First-principles data

FeZn4O5 (Aem2) | r2SCAN+U | calculated energy gap 0.28 eV; vs experimental value: Zn0.8Fe0.2O (alloy, P63mc): optical gap 2.75 eV (20% Fe-doped ZnO, sol-gel)
Sc4Zr3O12 (scandium zirconate) (P-1) | DFT (r2SCAN) | calculated energy gap 4.59 eV
Cd2Ca4AsP3 (Cm) | hybrid DFT (HSE06) | calculated energy gap 1.91 eV
Cd3Mn2Te5 (I-4m2) | hybrid DFT (HSE06) | calculated energy gap 2.27 eV
TiZr3Ca4O12 (P-1) | hybrid DFT (HSE06) | calculated energy gap 4.63 eV
YRbCs2F6 (Fm-3m) | GW (G₀W₀@r2SCAN) | calculated energy gap 10.39 eV
LuLaRb2O4 (P-3m1) | hybrid DFT (HSE06) | calculated energy gap 5.01 eV
Tl4SnTe2Se (I4/mcm) | DFT-PBE | calculated energy gap 0.00 eV
RbCdSb (P63/mmc) | HSEsol | calculated energy gap 0.72 eV
HgSnPo (P4/nmm) | r2SCAN+rVV10 | calculated energy gap 0.00 eV
UCoAs2 (P4/nmm) | DFT (r2SCAN) | calculated energy gap 0.00 eV
WGeP (C2/m) | DFT (r2SCAN) | calculated energy gap 0.00 eV
LiGeBO3 (P-1) | hybrid DFT (HSE06) | calculated energy gap 4.25 eV
LiBH4S4 (Pc) | hybrid DFT (HSE06) | calculated energy gap 4.87 eV
HfSrN2 (I41/amd) | hybrid DFT (HSE06) | calculated energy gap 0.86 eV
CsCrO2 (I-4) | DFT (r2SCAN) | calculated energy gap 0.00 eV
ScVAs2Te2 (Imm2) | DFT (r2SCAN) | calculated energy gap 0.00 eV
Cs2MoO4 (Fd-3m) | hybrid DFT (HSE06) | calculated energy gap 5.15 eV
OsCoCaSi2 (I-4m2) | DFT (r2SCAN) | calculated energy gap 0.00 eV
LuF3 (lutetium fluoride) (R-3c) | hybrid DFT (HSE06) | calculated energy gap 9.22 eV
K2Zn3Nb2S9 (P1) | DFT (r2SCAN) | calculated energy gap 2.29 eV
GeTeSe (I212121) | DFT (r2SCAN) | calculated energy gap 1.07 eV
SnCaBr4 (Pmc21) | r2SCAN+rVV10 | calculated energy gap 3.06 eV
LuLiS2 (R-3m) | hybrid DFT (HSE06) | calculated energy gap 2.98 eV